Simulation summary

Task: estimate the r2SCAN meta-GGA result for monoclinic TaPbRbO$_{4}$ in P2$_{1}$/m, monoclinic.
Answer: E$_{f}$ -2.29 eV per atom

Q: What does r2SCAN meta-GGA give for monoclinic In$_{5}$Pt$_{11}$ in P2/m, monoclinic?
A: The E$_{f}$ is -0.48 eV per atom.

Task: estimate the r2SCAN+rVV10 result for monoclinic GaBa$_{2}$SbN in P2$_{1}$/m, monoclinic.
Answer: E$_{f}$ -0.90 eV per atom

Q: What does r2SCAN+U give for Fe2PaO4 in C2/m?
A: The E$_{f}$ is -2.42 eV per atom.

Q: What does r2SCAN+U give for CuMg30NiO32 in P4/mmm?
A: The E$_{f}$ is -2.92 eV per atom.

Task: estimate the r2SCAN+rVV10 result for rhombohedral Tl$_{2}$LiCsCl$_{8}$ in R32, rhombohedral.
Answer: E$_{f}$ -1.35 eV per atom

Task: estimate the r2SCAN+U result for monoclinic Pu$_{3}$CeBa$_{4}$O$_{12}$ in Cm, monoclinic.
Answer: E$_{f}$ -3.39 eV per atom

Q: What does r2SCAN+U+rVV10 give for rhombohedral CrHgBr$_{3}$ in R$\bar{3}$, rhombohedral?
A: The E$_{f}$ is -0.71 eV per atom.

Q: What does r2SCAN+U give for alpha-CuNa$_{2}$P$_{2}$O$_{7}$?
A: The E$_{f}$ is -2.26 eV per atom.

Q: What does r2SCAN meta-GGA give for trigonal AmSc$_{2}$Ra$_{3}$O$_{9}$ in P$\bar{3}$m1, trigonal?
A: The E$_{f}$ is -3.12 eV per atom.

Q: What does r2SCAN+U+rVV10 give for monoclinic PuMnCl$_{5}$ in C2/c, monoclinic?
A: The E$_{f}$ is -1.97 eV per atom.

Q: What does r2SCAN meta-GGA give for Cs₃O₈P₂Sm in P3̄m1?
A: The E$_{f}$ is -2.77 eV per atom.

Q: What does r2SCAN meta-GGA give for skutterudite Os$_{4}$YP$_{12}$?
A: The E$_{f}$ is -0.66 eV per atom.

Q: What does r2SCAN meta-GGA give for monoclinic RuCd$_{2}$Na$_{3}$O$_{6}$ in C2/m, monoclinic?
A: The E$_{f}$ is -1.47 eV per atom.

Q: What does r2SCAN+U give for monoclinic PtNiTl$_{2}$O$_{6}$ in C2/m, monoclinic?
A: The E$_{f}$ is -0.90 eV per atom.

Task: estimate the r2SCAN meta-GGA result for ThIn in Pbcm.
Answer: E$_{f}$ -0.42 eV per atom

Task: estimate the r2SCAN meta-GGA result for tetragonal Ga$_{4}$In$_{5}$Cd in P4/mmm, tetragonal.
Answer: E$_{f}$ 0.09 eV per atom

Task: estimate the r2SCAN meta-GGA result for BaMg9Au2 in I41/amd.
Answer: E$_{f}$ -0.32 eV per atom

Q: What does r2SCAN meta-GGA give for hexagonal CrMgB$_{4}$ in P6/mmm, hexagonal?
A: The E$_{f}$ is -0.27 eV per atom.

Task: estimate the r2SCAN meta-GGA result for tetragonal Mn$_{12}$Nb in I$\bar{4}$m2, tetragonal.
Answer: E$_{f}$ 0.10 eV per atom

Q: What does r2SCAN+rVV10 give for triclinic MnNaKSe$_{3}$ in P$\bar{1}$, triclinic?
A: The E$_{f}$ is -0.98 eV per atom.

Q: What does r2SCAN meta-GGA give for orthorhombic GaSr$_{4}$ON$_{3}$ in Pbca, orthorhombic?
A: The E$_{f}$ is -1.22 eV per atom.

Task: estimate the r2SCAN meta-GGA result for monoclinic BiFr$_{3}$F$_{6}$ in P2$_{1}$/c, monoclinic.
Answer: E$_{f}$ -2.78 eV per atom

Q: What does r2SCAN meta-GGA give for Sr2OsO5(OH) in P1?
A: The E$_{f}$ is -2.02 eV per atom.